Calculated properties

- wurtzite AlN (P63mc), interstitial Cr, charge +3, 3 unpaired electrons: DFT (PBEsol) distance from Cr to N (the nearest N) 1.93 Å, stretching force constant between Cr and N (the nearest N) 10.6 eV/Å², distance from Cr to N (the 2nd to 3rd nearest N) 2.06 Å, stretching force constant between Cr and N (the 2nd to 3rd nearest N) 4.2 eV/Å², distance from Cr to N (the 4th to 5th nearest N) 2.16 Å, stretching force constant between Cr and N (the 4th to 5th nearest N) 1.3 eV/Å²